Simulation summary

According to r²SCAN, dolomite MgCaC2O6 has a calculated widest DOS gap near the Fermi level EF of 5.768 eV and a calculated E_gap (HOMO-LUMO) of 5.768 eV.
According to GGA-PBE, a (110)-oriented ordered Sc0.5In0.5N surface in P4/mmm, tetragonal (thickness t = 9.1 Å) has an E_vac − E_CBM of 3.7 eV.
According to GGA-PBEsol, a slab model of the (001) surface of HfO2 (hafnium oxide) (thickness of about 10 Å, with substitution of the outermost O by S) has an E_vac − E_CBM of 4.3 eV.
According to GGA-PBEsol, the (11-20) surface of In3PAsSb in P3m1 (4.4 Å film) has a mean NN distance of 2.582 Å, an extent of the slab's atomic coordinates along the surface normal of 3.191 Å and a minimum atomic pair distance r_min of 2.489 Å.
At the GGA-PBEsol level, a neutral Hf-site vacancy in ZrHfCN in R3m, rhombohedral (28-atom supercell) shows a mean density of states in a window of roughly ±0.4 eV centred on EF of 0.173 states/eV per atom.
According to r2SCAN+rVV10, a (010)-oriented Cr2Nb2CN surface in P21/m, monoclinic (thickness t = 6.1 Å) (remark: doubtful: it includes the strain energy of another functional's geometry) has a surface formation energy of 3.6 J m-2.
According to PBE0, the (001) surface of PbCl2-type ThS2 in Pnma (12.8 Å film) has an ionization energy of 6.0 eV.
According to GGA-PBEsol, a (11-20)-oriented ordered PbSe0.8Te0.2 surface in R-3m, rhombohedral (thickness t = 8.7 Å) has an E_vac − E_CBM of 3.8 eV.